| Compound | Space group | Method | Net magnetic moment [μB/atom] |
|---|---|---|---|
| cubic La$_2$O$_3$ | Ia$\bar{3}$ | r²SCAN | 0.00 |
| GaNiLa | Pnma | r²SCAN | 0.00 |
| Al$_2$FeO$_4$ | I4$_1$/amd | r2SCAN+U | 0.00 |
| HgCa$_{26}$O$_{27}$ | Fm$\bar{3}$m | r2SCAN0 | 0.00 |
| GaY$_6$Si$_2$ | Immm | r²SCAN | 0.00 |
| Li2Mg2Cu | R-3m | LDA | 0.00 |
| MgZn$_2$As$_2$O$_8$ | P2$_1$/c | HSE06 | 0.00 |
| Ga$_4$Cu$_4$Ti$_3$ | Immm | r²SCAN | 0.00 |
| defect chalcopyrite Ga$_2$HgS$_4$ | - | r²SCAN | 0.00 |
| Zr$_2$SeS$_2$ | Fddd | r2SCAN+rVV10 | 0.00 |
| tetragonal Ni$_2$BaAs$_2$ | - | r²SCAN | 0.00 |
| TiSc$_2$O$_5$ | Cmc2$_1$ | r2SCAN+rVV10 | 0.00 |
| FeZr$_{26}$P$_{27}$ | Fm$\bar{3}$m | GGA-PBEsol | 0.06 |
| PtSi | P4/nmm | r²SCAN | 0.00 |
| BiY$_3$O$_7$ | Cmcm | r2SCANh | 0.00 |
| Sn$_7$HfBa$_8$O$_{24}$ | I4/mmm | r²SCAN | 0.00 |